Calculated properties

formula	method	remark	result
cubic zirconium carbide (100) on top of rock-salt cadmium oxide (100)	r2SCAN+rVV10	this method failed a lab check: work of separation	work of separation 2.70 J m⁻²
orthorhombic V₂B₃(010) on top of hexagonal aluminum nitride (101̄0)	r2SCAN+rVV10	this method failed a lab check: work of separation	work of separation 2.79 J m⁻²
F-43m CdSe(110) on F-43m InP(110)	r2SCAN+rVV10	-	work of separation 1.30 J m⁻²; shortest interatomic distance across the interface 2.51 Å; potential step due to the interface dipole 0.0765 eV
tetragonal magnesium fluoride (100) on top of trirutile zinc antimonate (100)	r2SCAN+rVV10	-	work of separation 2.14 J m⁻²; shortest interatomic distance across the interface 1.98 Å; potential step due to the interface dipole -0.121 eV
rhombohedral SrNiF₆(112̄0) on top of tin selenide (100) [Pnma]	r2SCAN+rVV10	-	work of separation 1.03 J m⁻²; shortest interatomic distance across the interface 2.02 Å; potential step due to the interface dipole 2.69 eV
fcc palladium(100) on top of C49 zirconium disilicide (010), fit 3	r2SCAN+rVV10	-	work of separation 5.07 J m⁻²; shortest interatomic distance across the interface 2.32 Å; contact potential -0.248 eV
Fm-3m Au(111) on P63/mmc WSe2(0001)	r2SCAN+rVV10	this method failed a lab check: work of separation	work of separation 0.649 J m⁻²
P63mc BeO(11-20) on P42/mnm MnF2(100)	r2SCAN+rVV10	-	work of separation 1.16 J m⁻²; shortest interatomic distance across the interface 1.61 Å; potential step due to the interface dipole -0.294 eV